Computed values

According to r2SCAN, amorphous Ga-Zn oxide (Ga:Zn = 1:2) (remark: a learned potential made the glass) has a percentage of Ga atoms with coordination number 4 of 87 %, a percentage of Ga atoms with coordination number 5 of 12 % and a percentage of Ga atoms with coordination number 6 of 1 %.

At the r2SCAN level, In-Ga-Zn-O in the amorphous phase, cation composition In:Ga:Zn = 1:3:6 (remark: a learned potential made the glass) shows a percentage of Ga atoms with coordination number 4 of 85 %, a percentage of Ga atoms with coordination number 5 of 14 % and a percentage of Ga atoms with coordination number 6 of 1 %.